{"formula": "tetragonal In3CuPd12", "sg": "P4/mmm", "xc": "DFT-LDA", "D(E) averaged from about 0.4 eV below to about 0.4 eV above EF [states/eV per atom]": 0.819}